Simulation summary

## amorphous Ga-Zn-O with Ga:Zn = 1:2, Zn atom (bonded to 4 O; 3.41 Å from the defect) at interstitial H (charge +1; as a hydroxyl; nearest metals Ga at 2.5 Å, Zn at 2.5 Å, Zn at 2.8 Å, Ga at 3.0 Å and Zn at 3.3 Å)
HSE06 on r2SCAN geometries results
remark: such values missed their lab check; a learned potential made the glass; includes a lasting rearrangement of the glass
⁶⁷Zn NQCC (C_Q): 40.3 MHz

## amorphous Ga-Zn-O with Ga:Zn = 1:5, Zn atom (bonded to 4 O at 1.88 to 2.05 Å), defect-free quenched configuration #6
LAK on r2SCAN geometries results
remark: such values missed their lab check; a learned potential made the glass
⁶⁷Zn NQCC (C_Q): 21.1 MHz

## amorphous In-Ga-Zn oxide (In:Ga:Zn = 1:1:4), Zn atom (bonded to 4 O; 3.40 Å from the defect) at an O vacancy holding one H (charge +1; as H on metal; the missing O was bonded to 1 Ga and 2 Zn; nearest metals Ga at 1.8 Å, Zn at 2.1 Å, Zn at 2.8 Å, Zn at 3.2 Å and Zn at 3.3 Å)
LAK on r2SCAN geometries results
remark: such values missed their lab check; a learned potential made the glass; the sign means little, as η is near 1
⁶⁷Zn NQCC (C_Q): -17.2 MHz

## amorphous multicomponent oxide with In, Ga and Zn cations in a mole ratio of 1:4:1, Zn atom (neighbours O at 1.94, 2.01 and 2.03 Å; H at 1.62 Å; nearest metal Ga at 2.92 Å; 1.57 Å from the defect) at an O vacancy holding one H (charge +1; as H on metal; the missing O was bonded to 2 Ga and 1 Zn; nearest metals Zn at 1.6 Å, Ga at 1.7 Å, Ga at 3.1 Å, Ga at 3.1 Å and Ga at 3.3 Å)
LAK on r2SCAN geometries results
remark: such values missed their lab check; a learned potential made the glass
⁶⁷Zn NQCC (C_Q): 19.9 MHz
asymmetry ηQ of the quadrupole coupling tensor: 0.40

## amorphous In-Zn-O with In:Zn = 1:5, Zn atom (bonded to 4 O; 2.50 Å from the defect) at interstitial H (charge +1; as a hydroxyl; nearest metals Zn at 2.4 Å, Zn at 2.4 Å, Zn at 2.5 Å, Zn at 2.6 Å and Zn at 2.7 Å)
DFT-r2SCAN results
remark: such values missed their lab check; a learned potential made the glass; includes a lasting rearrangement of the glass
⁶⁷Zn NQCC (C_Q): -16.5 MHz
asymmetry ηQ of the quadrupole coupling tensor: 0.80

## amorphous multicomponent oxide with In, Ga and Zn cations in a mole ratio of 3:1:1, Zn atom (bonded to 4 O; 3.91 Å from the defect) at interstitial H (charge -1; as H on metal; nearest metals In at 1.9 Å, In at 2.2 Å, Ga at 2.8 Å, Zn at 2.9 Å and In at 2.9 Å)
LAK on r2SCAN geometries results
remark: such values missed their lab check; a learned potential made the glass; usually not the lowest form at this charge
⁶⁷Zn NQCC (C_Q): 29.8 MHz

## amorphous Ga-Zn-O with Ga:Zn = 1:1, Zn atom (bonded to 4 O; 3.52 Å from the defect) at interstitial H (charge +1; as a hydroxyl; nearest metals Ga at 2.4 Å, Zn at 2.4 Å, Ga at 3.0 Å, Zn at 3.1 Å and Zn at 3.5 Å)
LAK on r2SCAN geometries results
remark: such values missed their lab check; a learned potential made the glass
⁶⁷Zn NQCC (C_Q): -26.8 MHz

## amorphous multicomponent oxide with In, Ga and Zn cations in a mole ratio of 2:1:3, Zn atom (bonded to 4 O; 2.87 Å from the defect) at an O vacancy holding two H (charge +2; as one H on metal and a hydroxyl; the missing O was bonded to 4 In; nearest metals In at 2.2 Å, In at 2.2 Å, In at 2.5 Å, Zn at 3.0 Å and In at 3.1 Å)
HSE06 on r2SCAN geometries results
remark: such values missed their lab check; a learned potential made the glass; includes a lasting rearrangement of the glass; the sign means little, as η is near 1
⁶⁷Zn NQCC (C_Q): -23.2 MHz